Computed values

compound & system & theory & remark & result \\
\hline
SiH₃N(CH₃)₂ on Co/Si-terminated CoSi(100) + 0.6 iPr-dad/nm² precoverage & 1.56 nm² cell, iPr-dad: 1,4-diisopropyl-1,4-diazabutadiene & rev-vdW-DF2 & it may split as it lands & net Bader charge on the adsorbate -0.20 e; work function change on adsorption -0.30 eV; highest harmonic wavenumber of the adsorbate 3039 cm-1 \\
Al(CH₃)₃(ads) on Ru(10-15) with an initial acetylacetonate coverage of 1.8 per nm² & 1.69 nm² cell, acac: acetylacetonate & rev-vdW-DF2 & - & net Bader charge on the adsorbate 0.60 e; work function change on adsorption -0.01 eV; highest harmonic wavenumber of the adsorbate 3048 cm-1 \\
N₂ on Ir(111) with 1.9 preadsorbed MeCp ligands per nm² & supercell area of 1.61 nm² & rev-vdW-DF2 & - & net Bader charge on the adsorbate -0.27 e; work function change on adsorption 0.06 eV; highest harmonic wavenumber of the adsorbate 2093 cm-1 \\
Mo((CH3)3CN)2Cl2 adsorbed on Mo(110) precovered with 3.4 C2H5 per nm² & 1.75 nm² cell & rev-vdW-DF2 & it may split as it lands & net Bader charge on the adsorbate -1.90 e; work function change on adsorption -0.12 eV; highest harmonic wavenumber of the adsorbate 3038 cm-1 \\
atomic hydrogen on the Ni-terminated (100) surface of δ-Ni₂Si (lattice axes b < a < c), precovered with 5.7 SiCl per nm² & supercell area of 1.05 nm² & rev-vdW-DF2 & - & net Bader charge on the adsorbate -0.18 e; work function change on adsorption -0.02 eV; highest harmonic wavenumber of the adsorbate 1305 cm-1 \\
CH2 adsorbed on Rh(100) & - & rev-vdW-DF2 & - & net Bader charge on the adsorbate -0.35 e; work function change on adsorption (one adsorbate per 1.16 nm²) -0.18 eV; highest harmonic wavenumber of the adsorbate 2911 cm-1 \\
Si₂H₆* on Si-terminated tetragonal WSi₂(112) with O* preadsorbed at 12.9 nm⁻² & supercell area of 1.24 nm² & rev-vdW-DF2 & the surface itself rearranges; may include a further rebuilding of the surface & net Bader charge on the adsorbate 0.09 e; work function change on adsorption -0.67 eV; highest harmonic wavenumber of the adsorbate 2184 cm-1 \\
Si3H8 adsorbed on Si-terminated CoSi2(111) precovered with 2.7 Me-amd per nm² & 1.49 nm² cell, Me-amd: N,N'-dimethylacetamidinate & rev-vdW-DF2 & the layer has a lower arrangement that the search missed & net Bader charge on the adsorbate 0.00 e; work function change on adsorption 0.24 eV; highest harmonic wavenumber of the adsorbate 2153 cm-1 \\
SiMe3Cl adsorbed on GaN(0001), with three F for every four top Ga atoms & intact molecule, surface coverage 0.95 nm^-2 & r2SCAN+rVV10 & the slab has an unscreened polarization field; at best metastable, as a reacted form is lower in r2SCAN+rVV10; a bond of the surface opens & net Bader charge on the adsorbate 0.37 e; vacuum level shift on adsorption -0.66 eV \\